LAK on r2SCAN geometries gives an O atom (bonded to 3 In and 1 Ga; 3.05 Å from the defect) at an O vacancy holding one H (charge +1; as H on metal; the missing O was bonded to 1 In, 1 Ga and 1 Zn; nearest metals Ga at 2.0 Å, In at 2.3 Å, Zn at 2.5 Å, Ga at 2.8 Å and Ga at 3.2 Å) in amorphous InGaZnO4 (remark: such values missed their lab check; a learned potential made the glass) a C_Q (e²qQ/h) of ¹⁷O of 1.35 MHz.

r2SCAN on HSE06 geometries predicts that F_O–F_O in baddeleyite-type hafnium oxide (charge -1, spin 1/2, on the O site with 3 Hf at a mean 2.08 Å and the O site with 3 Hf at a mean 2.08 Å, about C1 symmetry, nucleus: Hf with 7 O at 2.07 to 2.24 Å, 3.34 Å from the atom with the most spin) has a net spin within the atom's Voronoi cell of 0.053 electrons.

r2SCAN meta-GGA gives a vacancy of O in alpha-quartz SiO2 (P3221) (net spin 0 μB at charge +2 and 1 μB at charge +1) (remark: one charge is never the lowest (negative U)) a mass-weighted displacement ΔQ between charge states +2 and +1 of 4.01 amu^½ Å and a maximum atomic displacement between charge states +2 and +1 of 0.63 Å.

ωB97M-V with measured sublimation enthalpies gives the reaction Ru(C6H6)(chd)(g) + 3 CH3OH(g) → Ru(s) + 2 cyclo[CH2CH2CH2CH2CHCH](g) + 3 HCHO(g) (chd: 1,3-cyclohexadiene) (remark: this method missed its lab check) a Δ_rH(298 K) of -0.43 eV.

r2SCAN+rVV10 predicts that the reaction SiH3CH3(g) → SiH2CH3* + H* (dissociative adsorption) at the two atoms of the upper terrace's last dimer (bare Si and bare Si) on clean Si(001)-(2×1) terraces separated by rebonded SB steps (4.73 nm² surface cell) (remark: the steps were kept buckled, though a level form with spins is lower in some methods) has a length of the newly formed Si-Si bond in the product of 2.34 Å and a H-Si bond length of the newly formed bond in the product of 1.49 Å.

PBEsol on rescaled r2SCAN geometries gives a suspended 0.62 nm diameter [100]-oriented nanowire of niobium arsenide (I41md, No. 109) (modeled as a periodic Nb3As3 cell of 6 atoms) a g(E_F), electronic density of states per atom at the Fermi level of 0.726 states/(eV atom).